First-principles data

crystal & case & functional & remark & result \\
\hline
model of the native oxide film on cobalt, wurtzite CoO(0001) with bridging OH at a surface density of 5.7 nm⁻² & reaction HfCp(NMe2)3 → Hf(C5H5)(NMe2)2* + NMe2* (HfCp(NMe2)3 = (cyclopentadienyl)tris(dimethylamido)hafnium), 1.40 nm² of surface per supercell & HSE06-D3(BJ)//r²SCAN+rVV10 & r2SCAN+rVV10 missed its lab check on barriers; a lower path may exist & transition-state energy relative to the separated reactants -1.17 eV \\
amorphous MoO3 with 4.1 OH per nm² (a model of molybdenum's native oxide) & reaction RuCp2 → C10H9Ru* + H* (by C-H scission, and then H2O leaves to the gas, taking the surface's OH with it; RuCp2 = bis(cyclopentadienyl)ruthenium), 1.46 nm² cell, gas at 10 Pa & transition-state theory on r²SCAN+rVV10 & this method missed its lab check on sticking probabilities; a lower path may exist; a spin crossing wasn't calculated; a structure isn't fully relaxed; an electron probably moves on adsorption; from a constrained structure, not a true saddle; its electronic state is in doubt; one patch of a glass that a learned potential made; the adsorbed molecule is an ion; the path was followed in a higher electronic state; with estimated vibrations & Arrhenius activation energy at 250 °C, relative to the adsorbed state 1.48 eV; log10 of the forward prefactor in s⁻¹ at 250 °C, with the adsorbed state as the initial state 12.1; log10(k/s⁻¹) from the adsorbed state at 250 °C -2.2 \\
clean Cu(111) surface & reaction Ru(EtCp)2 → C14H17Ru* + H* (by C-H scission; Ru(EtCp)2 = bis(ethylcyclopentadienyl)ruthenium) at a full inhibitor layer of butyltrihydroxysilane (bound by Si(nBu)(OH)3 → SiC4H11O3* + ½ H2; 5.4 per nm²), less one molecule per cell,, 1.48 nm² of surface per supercell & optB88-vdW//r²SCAN+rVV10 & not checked against measurements; the inhibitors move aside, over an unknown barrier; the reference layer relaxed to a lower form & reaction energy to the adsorbed products, relative to the separated reactants 2.13 eV \\
Mo(110) + (2×1)-O(3-fold hollow) at θ = 1/2 & reaction Ru(tmm)(CO)3 → RuC6H6O2* + CO* (Ru(tmm)(CO)3 = tricarbonyl(trimethylenemethane)ruthenium) at a full inhibitor layer of (dimethylamino)trimethylsilane (bound by SiMe3(NMe2) → SiC3H9* + C2H6N*; 1.1 per nm²), less one molecule per cell,, supercell area 1.82 nm², p_gas = 10 Pa & transition-state theory on rev-vdW-DF2//r²SCAN+rVV10 & not checked against measurements; from a constrained structure, not a true saddle; the product can fall back, so it assumes a further step that takes 1 s; with estimated vibrations & log10 of the net rate per site in s⁻¹ at 150 °C, ignoring competing reactions -9.0; log10 of the net rate per site in s⁻¹ at 250 °C, ignoring competing reactions -10.2; log10 of the net rate per site in s⁻¹ at 350 °C, ignoring competing reactions -11.0 \\
amorphous HfO2 bearing 6.7 fluorine atoms per square nanometer & reaction F* + Hf(MeCp)2Me(OMe) → OMe* + Hf(MeCp)2MeF (Hf(MeCp)2Me(OMe) = methoxo(methyl)bis(methylcyclopentadienyl)hafnium), supercell area 1.19 nm², p_gas = 10 Pa & transition-state theory on r²SCAN+rVV10 & not checked against measurements; one patch of a glass that a learned potential made; the slab has a lower form & k_B T² d ln k_des/dT for the gaseous product at 250 °C 1.04 eV; log10 of the prefactor of desorption of the gaseous product in s⁻¹ at 250 °C 19.3; log10(k_des/s⁻¹) of the gaseous product at 250 °C 9.3 \\
amorphous Si2N2O slab bearing NH2 (1.7 nm⁻²), OH (3.4 nm⁻²) and NH (3.4 nm⁻²) & reaction O-H* + Ru(PhEt)(Et-chd) → O-Ru(PhEt)(Et-chd·H)* (Ru(PhEt)(Et-chd) = (1-ethyl-1,4-cyclohexadiene)(ethylbenzene)ruthenium), supercell area 1.18 nm², p_gas = 10 Pa & transition-state theory on rev-vdW-DF2//r²SCAN+rVV10 & this method missed its lab check on sticking probabilities; a lower path may exist; its edge-sharing tetrahedra may be unusually reactive; one patch of a glass that a learned potential made; the slab has a lower form & Arrhenius activation energy at 250 °C, relative to the adsorbed state 1.50 eV; log10(k/s⁻¹) from the adsorbed state at 250 °C -2.3; log10(k_rev/s⁻¹) at 250 °C 5.5; base-10 logarithm of the per-site forward rate in s⁻¹ at 250 °C, assuming no reverse reaction -9.5 \\
clean TiN(100) & reaction Ru(tmm)(CO)3 → Ru(tmm)(CO)2* + CO* (Ru(tmm)(CO)3 = tricarbonyl(trimethylenemethane)ruthenium) at a full inhibitor layer of butanoic acid (bound by nPrCOOH → C4H7O2* + ½ H2; 5.6 per nm²), less one molecule per cell,, 1.78 nm² of surface per supercell & r²SCAN+rVV10 & not checked against measurements; its electronic state is in doubt & reaction energy to the adsorbed products, relative to the separated reactants 0.57 eV \\
bare Ru(0001) & tris(acetylacetonato)rhodium adsorbed, 1.57 nm² cell, gas at 10 Pa & transition-state theory on optB88-vdW//r²SCAN+rVV10 & not checked against measurements; crowded by its periodic images; the adsorbed molecule has a nearly broken bond & log10 of the equilibrium fractional coverage by the intact molecule at 250 °C, ignoring reactions 0.0 \\
a-Al2O3 with a surface OH coverage of 7.2 per nm² & MoCl5 adsorbed on a full inhibitor layer of phenylphosphonic acid (bound by PhPO3H2 + OH* → PC6H6O3* + H2O; 3.6 per nm²), less one molecule per cell,, 1.11 nm² of surface per supercell & transition-state theory on rev-vdW-DF2//r²SCAN+rVV10 & not checked against measurements; one patch of a glass that a learned potential made; the reference layer relaxed to a lower form; the slab has a lower form; with estimated vibrations & E_a(molecular desorption, 400 °C) in the Arrhenius rate law 0.85 eV; base-10 logarithm of the rate constant for desorption of the intact molecule in s⁻¹ at 250 °C 11.0; base-10 logarithm of the rate constant for desorption of the intact molecule in s⁻¹ at 400 °C 12.9 \\
amorphous Ta2O5 carrying chemisorbed O-Ru(EtCp)* (from Ru(EtCp)(NC4H4) + O-H*, pyrrole eliminated), 4.7 OH per nm² & H2 adsorbed, 1.27 nm² of surface per supercell & transition-state theory on rev-vdW-DF2//r²SCAN+rVV10 & not checked against measurements; one patch of a glass that a learned potential made; the slab has a lower form & base-10 logarithm of the rate constant for desorption of the intact molecule in s⁻¹ at 150 °C 12.9 \\
bare W(110) & reaction Ru(acac)3 → C15H20O6Ru* + H* (by C-H scission; Ru(acac)3 = tris(acetylacetonato)ruthenium), 1.48 nm² cell & optB88-vdW//r²SCAN+rVV10 & not checked against measurements & reaction energy before product desorption, relative to the separated reactants, with the surface annealed -5.79 eV \\
amorphous Si3N4 with 4.3 NH2 and 4.3 NH per nm² & reaction N-H* + Hf(NMe2)4 → N-Hf(NMe2)3* + HNMe2 (Hf(NMe2)4 = tetrakis(dimethylamido)hafnium) at a full inhibitor layer of 1,2-ethanedithiol (bound by ethanedithiol + NH2* → C2H5S2* + NH3; 3.4 per nm²), less one molecule per cell,, 1.16 nm² cell & r²SCAN+rVV10 & one patch of a glass that a learned potential made; the reference layer relaxed to a lower form; the slab has a lower form & transition-state Bader charge of the reacting Hf atom 2.49 e \\